Simulation summary

Mg₄In₃Ge [P4/mmm, tetragonal] by LDA (VWN) (remark: doubtful) => DOS within ~0.2 eV of EF 0.400 states/eV per atom
B20 chromium monogermanide by LDA => DOS within ~0.2 eV of EF 0.942 states/eV per atom, spin polarisation in the vicinity of the Fermi level 34.63 %, largest local spin magnetic moment μ_spin 0.891 μB